DFT results

At the HSE12+SOC level, intermetallic Ta5MoIr6 (space group Cm) (closely spaced dopants) (remark: doubtful: it includes the strain energy of another functional's geometry) shows a pairwise interaction energy ΔE_int (positive = repulsive) of 0.217 eV.

According to HSE06, intermetallic CaCu2Zn3 (space group P6/mmm) has a mean density of states in a window of roughly ±0.4 eV centred on EF of 0.367 states/eV per atom.